First-principles data

WC predicts that GeSi3O8 in P321 (P321-ordered, unlike-pair fraction 50%) (remark: doubtful: it includes the strain energy of another functional's geometry) has an energy relative to the P3 order of 0.096 meV/atom.